At the DFT (r2SCAN) level, Ti3C (R-3c) (on the lattice of Ti3O) (remark: without LO-TO splitting) shows a highest optical phonon frequency at Γ of 661 1/cm. According to DFT (PBEsol), monoclinic InGa₂AlP₂As₂ (Cm, no. 8) has a mean atomic volume of 22.7 Å³/atom. According to DFT (LDA), tetragonal ZnSnBi₂ (I4̄2d, no. 122) (+1.5% axial strain along [001] at fixed cross-section) has a DOS within ~0.2 eV of EF of 0.122 states/eV per atom, a strain energy per atom of 1.436 meV per atom and a uniaxial stress (+ tensile, − compressive) of 0.914 GPa. According to SevenNet-0+D3(BJ) (machine-learned potential), Bi2Sb2S2Te3Se (Cm) has a Voigt–Reuss–Hill shear modulus of 10.93 GPa, an E_VRH of 29.85 GPa, a largest normal-mode wavenumber at the simulation cell's Brillouin-zone center of 221.8 1/cm, a BiSbSTe₂–BiSbSSe₂ mixing energy (Cm endmembers as reference) of 9.900 meV per atom and a Voigt-Reuss-Hill Poisson ratio ν_VRH of 0.366. At the HSE06+D3 level, triclinic PdSe₂Br₆ (P1̄, no. 2) (under 4 GPa) shows a lowest Γ-point phonon frequency excluding acoustic modes (imaginary reported as negative) of 48.35 1/cm. At the rVV10 level, trigonal TiSnSSe₃ (P3m1, no. 156) (under 1.5 GPa) (remark: without LO-TO splitting) shows a highest optical phonon frequency at Γ of 289 1/cm. According to DFT (PBEsol), Cr3Si-type Mo₃Sn has a DOS within ~0.2 eV of EF of 0.597 states/eV per atom. According to DFT (r2SCAN), tetragonal Mg₃Zn₂O₅ (I4/mmm, no. 139) (under 6 GPa) has a mean κ_lat (T = 300 K) of 19.20 W/(m·K), a phonon thermal conductivity perpendicular to the c-axis at 300 K of 21.91 W/(m·K) and an average lattice thermal conductivity of the isotopically pure crystal at 300 K of 19.81 W/(m·K). According to DFT (PBEsol), orthorhombic KCuCdS₂ (Cmme, no. 67) has an enthalpy of formation of -0.68 eV per atom. At the MS-PBEl level, Ir6Zn3Al2Ga (Immm) shows a calculated electronic band gap of 0.00 eV. According to TPSS, monoclinic MoAl₇ (P2/m, no. 10) has a mean atomic volume of 15.7 Å³/atom. At the DFT (LDA) level, cubic CoMo (Pm3̄m, no. 221) (remark: not the ground state; doubtful) shows a ⟨vF⟩ of 2.669 10⁵ m/s. At the DFT (PBEsol) level, tetragonal Cs₂PtH₄ (I4/mmm, no. 139) shows a static k value of 6.3. According to r2SCAN-L, triclinic Au₂S₂IBr (P1, no. 1) (remark: doubtful: it includes the strain energy of another functional's geometry) has an AuSBr–AuSI mixing energy (P1̄ endmembers as reference) of -1.074 meV per atom. At the DFT (r2SCAN) level, Ca5Ag (P4/mmm) shows a cell length a of 3.810 Å, a unit-cell parameter c of 15.19 Å, a crystal density of 2.321 g/cc, an average nearest-neighbor distance ⟨dNN⟩ of 3.514 Å and an average distance d_avg from Ag to the 8 nearest atoms of 3.217 Å. At the optB88-vdW level, 3R-WS₂ (R3m, no. 160) (uniaxial strain ∥ [11̄00]: -1.6%) shows a lowest Γ-point phonon frequency excluding acoustic modes (imaginary reported as negative) of 289.3 1/cm.